With PW6B95-D3(BJ)//ωB97X-D3(BJ), we obtain for the gas-phase ligand exchange InCl3 + SiH2Cl2 → InHCl2 + SiHCl3 (remark: not checked against measurements) a ΔH‡ (298 K, singlet path, vs. separated reactants) of 63.2 kJ/mol.
Calculations on V_S near the a-HfO2/1L-WS2 interface (1.5 Å into the monolayer WS2 from interface 1, at a site bonded to 3 W) with TASK (remark: one site in one model; one charge is only metastable; the same calculation in HSE06 missed its lab check) yield an E_t − E_V (-1/-2, ML WS2) of 2.14 eV.
With r2SCAN+rVV10//rev-vdW-DF2, we obtain for the reaction RhCl(CO)2* → Rh(CO)2* + Cl* on Al/Rh-terminated RhAl(110) (remark: the same calculation in rev-vdW-DF2 missed its lab check; it probably has a faster way to split; no saddle was found on the path) an energy barrier of the proposed pathway from the adsorbed reactant of 0.10 eV and a barrier along the proposed path, relative to the gas-phase reactant of -3.60 eV.
With r²SCAN, we obtain for interstitial Ta in ScAl7N8 [Cm] (an ordered alloy) a nearest-neighbor Ta-N distance (charge state +5) of 1.90 Å, a nearest-neighbor Ta-N distance (charge state +4) of 1.98 Å, a nearest-neighbor Ta-N distance (charge state +3) of 2.08 Å, a nearest-neighbor Ta-N distance (charge state 0) of 2.26 Å and a nearest-neighbor Ta-N distance (charge state -2) of 2.12 Å.
With r2SCAN+rVV10, we obtain for Hf0.5Zr0.5O2 (polar orthorhombic Pca2₁) doped with Sc on 6.25% of the cation sublattice and charge-balanced by vacancies on 1.56% of O sites ((001) film at -3% biaxial strain, one quasi-random Hf15Zr15Sc2O63 cell, uniform polarization reversal with the polar and spacer layers swapping roles) (remark: not checked against measurements) a polarisation switching barrier of 59.6 meV per formula unit, a ΔE between final and initial polarization states, E_final − E_initial, with dopants kept on their original sites of 21.1 meV per formula unit and a spontaneous polarisation along c, taken as half the switched charge of 58.6 μC/cm2.
Calculations on wurtzite GaN co-doped with Be (16.7% of cation sites) and Sn (16.7% of cation sites) (stress-free, one quasi-random Ga32Be8Sn8N48 cell) with LDA (remark: not checked against measurements) yield a unit-cell parameter a of 3.150 Å and a unit-cell edge c of 5.121 Å.
With PBEsol ΔSCF on r2SCAN geometries, we obtain for the complex formed by Li in an interstitial position and Sn substituting for Si in low quartz (silicon dioxide) (charge +1, atom: Sn with 4 O at 1.89 to 1.96 Å, part of the defect) (remark: such values missed their lab check, which had only other elements) a Sn 3d core-level binding energy shift relative to substitutional Sn on the Si site in charge state 0 of 1.18 eV.
Calculations on the Ir(CH2CHCH2)(CO)3(a) + H(a) → Ir(CO)3(a) + CH3CHCH2(a) step at the silicon-terminated (011) plane of IrSi (indexed with b < a < c) with rev-vdW-DF2 (remark: this method puts whole depositions too far uphill) yield a ΔE_rxn (species adsorbed separately) of -0.90 eV.
With transition-state theory on rev-vdW-DF2//r2SCAN+rVV10, we obtain for HfCl4 adsorbed on a full inhibitor layer of isopropanol (bound by iPrOH → C3H7O* + ½ H2; 4.0 per nm²), less one molecule per cell, on bare W(110) (1.48 nm² cell, gas at 10 Pa) (remark: not checked against measurements; with estimated vibrations) a lg θ_eq for molecular adsorption at 250 °C, with no reactions considered of -10.5.
Calculations on N on O's site next to interstitial H in monoclinic ZrO2 [P21/c] (charge -1, spin 1/2, on the O site with 3 Zr at a mean 2.09 Å, about C1 symmetry, nucleus: Zr with 7 O at 2.09 to 2.27 Å, 3.3 Å from the atom with the most spin) with r2SCAN on HSE06 geometries (remark: not checked against measurements; this charge is never the stable one) yield an e²qQ/h (⁹¹Zr) of -15.7 MHz.
With CCSD(T) with measured sublimation enthalpies, we obtain for the reaction Ru(acac)2(CO)2(g) + 19/3 O3(g) → Ru(s) + 6 CO2(g) + 6 CO(g) + 7 H2O(g) (acac: acetylacetonate) an enthalpy change of the reaction at 298 K of -47.48 eV.
Calculations on yttrium-doped wurtzite AlN (33.3% of cation sites) ((0001) film at -3% biaxial strain, one quasi-random Al32Y16N48 cell) with LDA (remark: the same calculation in r2SCAN+rVV10 missed its lab check) yield an ε∞ (E ⊥ c) of 5.68 and an out-of-plane optical dielectric constant (parallel to c) of 5.74.
Calculations on the reaction CO2* → CO* + O* on Mo(110) precovered with 10.7 O per nm² (1.12 nm² cell) with optB88-vdW//rev-vdW-DF2 (remark: not checked against measurements; the layer has a lower arrangement that the search missed) yield a ΔE_rxn (species adsorbed separately) of -1.89 eV.
Calculations on the solution-phase reaction HCl + Si(OH)(NH2)2(NHSiH3) → SiH3(NH2) + SiCl(OH)(NH2)2 (solvent: water) (undissociated molecules at 1 mol/L in pure water, no explicit solvent) with DLPNO-CCSD(T)/CBS//B3LYP-D4 plus ωB97M-V/SMD solvation (remark: checked against only a few measurements) yield a Gibbs free energy of reaction at 25 °C of -38.0 kJ/mol.
Calculations on the reaction B2H6(g) → BH3* + BH3(g) (dissociative adsorption) at the two atoms of one dimer (bare Ge and bare Ge) on otherwise H-covered Ge(001)-2×1 at ε∥ = −3.0% (2.41 nm² cell) with r2SCAN+rVV10 yield a d(B-Ge) of the new bond, product of 2.20 Å.
Calculations on the gas-phase dissociative electron attachment e⁻ + CH2Ph → C7H6 (SMILES [CH]c1ccccc1) + H⁻ (parent molecule: benzyl radical) with B2GP-PLYP-D3(BJ)//ωB97X-D3(BJ) (remark: not checked against measurements; spin-contaminated; a ground state's spin is unsure) yield an E_th (thermochemical, 0 K) of 4.15 eV.
Calculations on the gas-phase reaction SnF → Sn + F with a collision-limit estimate on PBE0-D3(BJ) (remark: not checked against measurements; spin-orbit coupling is treated only roughly) yield a log10 k_∞ (s⁻¹), upper bound, 200 °C of -35.8, a log10 k_∞ (s⁻¹), upper bound, 300 °C of -27.1 and a log10 k_∞ (s⁻¹), upper bound, 400 °C of -20.9.
Calculations on the reaction cyclo[CH(SiCl)CHCHCHCH]* → cyclo[CH(Si)CHCHCHCH]* + Cl* on Mo/Si-terminated tetragonal MoSi2(110) with harmonic transition-state theory on r2SCAN+rVV10//rev-vdW-DF2 (remark: the same calculation in rev-vdW-DF2 missed its lab check on barriers; the saddle is mainly another motion than the bond's breaking) yield a log10(k_1/s⁻¹), forward step, T = 200 °C of 5.5, a log10(k_1/s⁻¹), forward step, T = 300 °C of 6.9, a log10(k_1/s⁻¹), forward step, T = 400 °C of 8.0 and a log10(k_rev/s⁻¹) at 300 °C, per site at unit coverages of 7.7.
With r2SCAN+rVV10 + spin-orbit coupling, we obtain for As on S's site in free-standing monolayer 1T-SnS2 (remark: the same atoms are lower as another defect; such values missed their lab check) a trap level E_t − E_v (1+/2+) of -0.28 eV, a trap depth E_c − E_t (1+/2+) of 2.24 eV and an absolute (+2/+1) transition level (vacuum level = 0) of -7.39 eV.
With optB86b-vdW on r2SCAN geometries, we obtain for Ti in an interstitial position in orthorhombic nickel monosilicide [Pnma, orthorhombic] (remark: not checked against measurements; it pushes an atom of Ni off its site) a Ti defect formation energy (reference: elemental bulk Ti) of 1.66 eV.
Calculations on Hf adatom on a free-standing 1H-MoS2 monolayer with a nearest-neighbour S divacancy in the top layer with r2SCAN+rVV10 (remark: this method missed its lab check) yield an adsorption energy at the most stable site, relative to the isolated atom (positive = bound) of 7.10 eV, a transition-state energy relative to the isolated atom, for passage through the sheet of -3.02 eV, an adsorption energy at the most stable site relative to bulk Hf, negative if more stable than the bulk of -0.41 eV, a formation energy of the pass-through transition state, referenced to bulk Hf of 3.66 eV, an energy relative to an adatom on the pristine sheet at its deepest site of -4.30 eV and a transition-state energy for passing through the sheet, relative to an adatom on the pristine sheet of -0.23 eV.
Calculations on H adatom layer on the (0001) face of cobalt (0.85 nm² cell) with r2SCAN+rVV10//rev-vdW-DF2 (remark: not checked against measurements; its magnetic state may differ from rev-vdW-DF2's) yield a ΔE_f per adsorbate at 23.5 nm^-2 vs. H2(g), mean of -0.30 eV.
With r2SCAN-D4//PBE0-D3(BJ), we obtain for the gas-phase reaction MoF4Cl → MoF3Cl + F a bond dissociation enthalpy (BDE) at 298 K of 408.4 kJ/mol.
Calculations on an In atom (bonded to 6 O at 2.09 to 2.53 Å) in amorphous In2O3 (defect-free, quenched sample 1) with r2SCAN with semicore states (remark: such values missed their lab check, which had only other elements; a learned potential made the glass) yield a ¹¹⁵In quadrupolar coupling constant C_Q of -283 MHz.
With HSE06, we obtain for interstitial Ar in 3C-SiC [F-43m] (remark: the carriers may be the host's own; a lower state may be missing; this method missed its lab check on levels) an emission linewidth at 300 K for hole capture by the +1 charge state of 0.39 eV.
Calculations on the vacancy V_Al on La-terminated Al2La(331) (Strukturbericht C15) (ideal cut, lowest-energy termination) with RPBE + transition-state theory with r2SCAN vibrations (remark: the same calculation in r2SCAN missed its lab check on pure metals' adatoms; this ideal face wouldn't be stable in equilibrium) yield a log10 of the single-defect diffusivity in the [-110] direction in cm² s⁻¹ at 300 °C of -10.1, a log10 surface mass diffusivity δD [cm³/s], stoichiometric crystal, [-110] direction, 100 °C of -29.2, a log10 surface mass diffusivity δD [cm³/s], stoichiometric crystal, [-110] direction, 300 °C of -22.3 and a log10 surface mass diffusivity δD [cm³/s], stoichiometric crystal, [-110] direction, 400 °C of -20.3.
With B2GP-PLYP-D3(BJ)//ωB97X-D3(BJ), we obtain for gaseous MoFCl3⁻ (quartet, anion of: trichlorofluoromolybdenum) (remark: the doublet is spin-contaminated, so the true gap may differ much) a doublet–quartet electronic energy gap (E_D − E_Q) of 0.50 eV.
Calculations on a vacancy of O in cubic Y2O3 [Ia-3] (charge +1, spin 1/2, about C1 symmetry, nucleus: Y with 5 O at 2.21 to 2.31 Å, with the most spin) with PBEsol on HSE06 geometries (remark: hardly checked against measurements for such a metal; the orbital term is left out, and may be large; the isotropic part lacks core polarization) yield a ⁸⁹Y isotropic hyperfine coupling constant of -62.4 MHz and an Y-89 axial HFCC b (A∥ = a_iso + 2b) of -5.90 MHz.
Calculations on the removal of one surface atom as SiF(g) on Si(100)-(2×1):H,OH (one OH and one H per dimer, every OH on the same side of the row) after substituting F for 2.5 OH per nm² (1.18 nm² cell) with rev-vdW-DF2//r2SCAN+rVV10 (remark: not checked against measurements; an upper bound) yield a lowest-energy removal cost among the sites examined, any ligands taken off the surface of 5.64 eV.
With PBEsol ΔSCF on HSE06 geometries, we obtain for an O atom (bonded to 1 B at 1.37 Å and 1 Si at 1.61 Å with an angle of 129°; bonded to the added B; 4.2 Å into the amorphous SiO2 from the interface) at a Si dangling bond (backed by three O) with B in place of the Si (charge 0; 3.3 Å into the amorphous SiO2 from the interface) in a stack of SiO2/Si(001) (remark: atoms' shifts narrowly missed their lab check; one small model of the interface) an O 1s binding energy shift relative to the average inside the defect-free amorphous SiO2 of -0.05 eV, an oxygen 1s chemical shift excluding final-state screening, referred to the average photoemission line inside the amorphous SiO2 film without the defect of -0.04 eV and an O 1s binding energy shift arising from final-state effects, relative to the average line inside the amorphous SiO2 in the absence of the defect of -0.01 eV.
Calculations on the gas-phase dissociation ZnH(NHtBu) → Zn(NHtBu) + H with ωB97M-V//ωB97X-D3(BJ) (remark: not checked against measurements) yield a BDE at 0 K of 3.53 eV.
Calculations on the aqueous equilibrium [Fe(CN)(H2O)5]²⁺ + CN⁻ ⇌ [Fe(CN)2(H2O)4]⁺ + H2O (ligand, in any protonation state: cyanide) with r2SCAN-D4/SMD//B3LYP-D4 with 12 explicit outer waters (remark: the same calculation in ωB97M-V/SMD missed its lab check; the method's mean absolute error on like measurements is 1.9 log units; a structure keeps a stray imaginary mode) yield a common logarithm of the equilibrium binding constant at 25 °C of 5.0.